| formula | system | method | remark | average energy of the next-to-lowest majority-spin Ti d band within the conduction band, from the valence band edge [eV] | onset of the second-lowest majority-spin Ti d-derived conduction-band level above the VBM [eV] | top of the second-lowest majority-spin Ti d-derived conduction-band level, measured from the valence band maximum [eV] | occupation of the second-lowest resonant Ti d level in the conduction band, spin-majority channel [%] | fraction of the second-lowest majority-spin Ti d conduction-band state localized on Ti [%] |
|---|---|---|---|---|---|---|---|---|
| Ti-doped GaN (P63mc, 2.78% of Ga sites substituted, 1.2×10²¹ cm⁻³) | dopants neutral and periodically arranged, cell fixed at undoped r2SCAN, Wyckoff site symmetry m, no SOC | TASK on r2SCAN geometries | not checked against measurements; another form is close in energy, and other methods may prefer it; dopant states pin the Fermi level, so the carrier count is an estimate | 4.03 | 3.98 | 4.07 | 0.0 | 84 |